| Crystal | Case | Functional | Remark | Result |
|---|---|---|---|---|
| amorphous SiO2 with 4.1 OH per nm² | C atom (in a molecule with no bond to the surface; bonded to H, 2 C and Hf; one of 10 alike) of intact adsorbed HfCp2Me2, coverage 0.69 per nm² | PBEsol ΔSCF on r2SCAN+rVV10 geometries | its lab check passed, but had no case like this; one small patch, and a learned potential made the glass; the surface is metastable, as it has a lower form | C 1s BE (vs. E_vac of the adsorbate-free surface, one-point calibration to experiment) 289.83 eV |
| bare Cu(111) | C atom (bonded to 3 H and I) of intact adsorbed CH3I, coverage 1.14 per nm² | PBEsol ΔSCF on r2SCAN+rVV10 geometries | its lab check passed, but had no case like this | C 1s binding energy (referenced to the Fermi level, calibrated to one measured line) 284.29 eV |
| bare Ru(0001) | C atom (bonded to N and 2 C) of intact adsorbed aniline, coverage 0.99 per nm² | PBEsol ΔSCF on r2SCAN+rVV10 geometries | its lab check passed, but had no case like this | C 1s binding energy (referenced to the Fermi level, calibrated to one measured line) 285.97 eV |
| unpassivated silicon (100) in the p(2×2) tilted-dimer structure | C atom (in CH3; bonded to 3 H, and to Si of the surface) of reacted GaMe3 (split into C2H6Ga (on Si) and CH3 (on Si)), θ = 0.85 nm⁻² | PBEsol ΔSCF on r2SCAN+rVV10 geometries | its lab check passed, but had no case like this; other products may be lower | C 1s BE (vs. E_vac of the adsorbate-free surface, one-point calibration to experiment) 288.87 eV |
| Ir(111), with a quarter layer of O in fcc hollows (2×2) | C atom (in C4O4W; bonded to O and W, and to Ir of the surface) of reacted W(CO)6 (split into C4O4W (on Ir and O) and 2 × CO (on Ir)), coverage 0.98 per nm² | PBEsol ΔSCF on r2SCAN+rVV10 geometries | its lab check passed, but had no case like this; other products may be lower | C 1s binding energy (referenced to the Fermi level, calibrated to one measured line) 285.52 eV |
| clean TiN(100) surface | C atom (bonded to 2 H and 2 C) of intact adsorbed EtCOOH, θ = 0.86 nm⁻² | r2SCAN ΔSCF on r2SCAN+rVV10 geometries | its lab check passed, but had no case like this; at best metastable, as a reacted form is lower; the hole is probably overscreened in this small cell; a charge-transfer final state, so the main line may lie higher | C 1s binding energy (referenced to the Fermi level, calibrated to one measured line) 287.06 eV |
| clean (-111) face of HfO2 in the monoclinic phase | C atom (in C5HF6O2; bonded to 3 F and C; C-F 1.32 to 1.38 Å, C-C 1.53 Å) of reacted hexafluoroacetylacetone (enol) (split into C5HF6O2 (on Hf) and H (on O)), θ = 0.76 nm⁻² | PBEsol ΔSCF on r2SCAN+rVV10 geometries | its lab check passed, but had no case like this; other products may be lower; less sure, as electrons probably drifted into a level that the hole pulls down | C 1s BE (vs. E_vac of the adsorbate-free surface, one-point calibration to experiment) 297.89 eV |
| bare RuAl(110) | C atom (in C6H18N3Sn; bonded to 3 H and N; C-N 1.47 Å) of reacted Sn(NMe2)4 (split into C6H18N3Sn (on Al and Ru) and C2H6N (on Al and Ru)), coverage 1.00 per nm² | PBEsol ΔSCF on r2SCAN+rVV10 geometries | its lab check passed, but had no case like this; other products may be lower | C 1s binding energy (referenced to the Fermi level, calibrated to one measured line) 285.14 eV |
| hydroxylated (0001) surface of α-Al2O3 with a bridging OH density of 15.3 nm⁻² | C atom (bonded to 3 H and Al) of intact adsorbed AlMeCl2, θ = 0.73 nm⁻² | HSE06 ΔSCF on r2SCAN+rVV10 geometries | its lab check passed, but had no case like this | C 1s BE (vs. E_vac of the adsorbate-free surface, one-point calibration to experiment) 287.79 eV |
| bare Rh(111) | C atom (bonded to 2 C and N, and to Rh of the surface) of intact adsorbed aniline, coverage 1.01 per nm² | PBEsol ΔSCF on r2SCAN+rVV10 geometries | its lab check passed, but had no case like this | C 1s binding energy (referenced to the Fermi level, calibrated to one measured line) 285.80 eV |
| bare Mo(110) slab | C atom (in C6H5S; bonded to 2 C and S, and to Mo of the surface) of reacted PhSH (split into C6H5S (on Mo) and H (on Mo)), θ = 0.89 nm⁻² | RPBE ΔSCF on r2SCAN+rVV10 geometries | its lab check passed, but had no case like this; other products may be lower | C 1s binding energy (referenced to the Fermi level, calibrated to one measured line) 284.48 eV |
| clean anatase TiO2(101) | C atom (bonded to 3 H and O) of intact adsorbed MeOH, θ = 0.86 nm⁻² | PBEsol ΔSCF on r2SCAN+rVV10 geometries | - | C 1s BE (vs. E_vac of the adsorbate-free surface, one-point calibration to experiment) 292.19 eV |
| Si0.5Ge0.5(100)-(2×1):H with one H per dimer atom | C atom (in C2H5O; bonded to 3 H and C) of reacted MeCHO (turned into C2H5O (with H from the slab, on Si)), θ = 0.82 nm⁻² | HSE06 ΔSCF on r2SCAN+rVV10 geometries | one random arrangement of the alloy; other products may be lower | C 1s BE (vs. E_vac of the adsorbate-free surface, one-point calibration to experiment) 289.63 eV |
| gaseous tris(acetylacetonato)rhodium (Rh(acac)3) | C atom (bonded to O and 2 C; one of 6 alike), molecule in isolation | RPBE ΔSCF on r2SCAN+rVV10 geometries | its lab check passed, but lacked some of these elements | C 1s BE (vs. E_vac, one-point calibration to experiment) 291.41 eV; XPS chemical shift of C 1s vs. C bonded to 4 H in CH4(g) 0.57 eV |